IrGaS (Pmn2$_1$, orthorhombic); DFT (PBEsol); transverse speed of sound in a polycrystal: 2.974 km/s; elastic Debye temperature: 390.7 K
Hf$_2$ZrPt$_3$Zn$_3$ (Amm2, orthorhombic); PET-OMat-S (machine-learned potential); transverse speed of sound in a polycrystal: 2.045 km/s; elastic Debye temperature: 263.5 K
GaAl$_2$N$_3$ (Cmc2$_1$, orthorhombic); DFT (PBEsol); transverse speed of sound in a polycrystal: 5.202 km/s; elastic Debye temperature: 779.3 K
LiTl$_4$Br$_3$I$_2$ (C2/m, monoclinic); DFT (PBEsol); transverse speed of sound in a polycrystal: 1.032 km/s; elastic Debye temperature: 105.2 K
HfNbRuZn (I4/mmm, tetragonal); PET-OMAD-S (machine-learned potential); transverse speed of sound in a polycrystal: 2.068 km/s; elastic Debye temperature: 273.8 K
Sr2Ru4GaGeAs2 (Amm2); PET-OMat-S (machine-learned potential); transverse speed of sound in a polycrystal: 2.642 km/s; elastic Debye temperature: 321.6 K
In$_2$Al$_4$N$_5$As (Cm, monoclinic); PET-OMat-S (machine-learned potential); transverse speed of sound in a polycrystal: 3.633 km/s; elastic Debye temperature: 501.7 K
ordered CoPSe$_{0.5}$S$_{0.5}$ (P2$_1$, monoclinic); PBEsol+U; transverse speed of sound in a polycrystal: 4.589 km/s; elastic Debye temperature: 632.7 K
Y$_2$AuGe (Amm2, orthorhombic); DFT (PBEsol); transverse speed of sound in a polycrystal: 2.390 km/s; elastic Debye temperature: 278.8 K
α-Ga$_2$O$_3$ (R$\bar{3}$c, rhombohedral); DFT (PBEsol); transverse speed of sound in a polycrystal: 3.852 km/s; elastic Debye temperature: 600.7 K [experimental value: Ga2O3 (C2/m): Debye temperature = 738 K]
Sc$_4$PAsBiSb (P2/m, monoclinic); PET-OMat-S (machine-learned potential); transverse speed of sound in a polycrystal: 2.540 km/s; elastic Debye temperature: 297.4 K
ordered AlP$_{0.875}$As$_{0.125}$ (P3m1, trigonal); DFT (PBEsol); transverse speed of sound in a polycrystal: 4.123 km/s; elastic Debye temperature: 497.9 K